Computed values

Task: estimate the DD-PBE0 on HSE06 geometries result for Cl on C's site next to N on C's site in 4H-SiC (space group P63mc) (4H polytype, charge -1, spin 1/2, on the hexagonal site of C and the hexagonal site of C, about C1 symmetry, nucleus: C with 4 Si at 1.83 to 1.89 Å, 1.83 Å from the atom with the most spin).
Answer: integrated spin magnetization in the atom's Voronoi volume 0.032 electrons

Q: What does DD-PBE0 on HSE06 geometries give for lanthanum at the hafnium position (LaHf) in polar orthorhombic HfO2 (space group Pca21) (charge 0, spin 1/2, about C1 symmetry, nucleus: La with 8 O at 2.29 to 2.97 Å, part of the defect, 2.32 Å from the atom with the most spin) (remark: a lower, rearranged state exists; the electron may be partly the host's own)?
A: The integrated spin magnetization in the atom's Voronoi volume is 0.032 electrons.

Q: What does DFT-HSE06 give for the aluminum–nitrogen complex (AlZr–NO) in ordered Hf0.5Zr0.5O2 (space group Pc) (polar orthorhombic phase, Hf and Zr in alternate (001) planes, charge -1, spin 1/2, on the O site with 1 Hf and 2 Zr at a mean 2.11 Å, about C1 symmetry, nucleus: Hf with 6 O at 2.02 to 2.32 Å and 1 N at 2.22 Å, 2.22 Å from the atom with the most spin)?
A: The integrated spin magnetization in the atom's Voronoi volume is -0.004 electrons, the s-projected spin magnetization within the atom's PAW sphere is -0.001 electrons and the integrated d spin density inside the atomic PAW sphere is -0.006 electrons.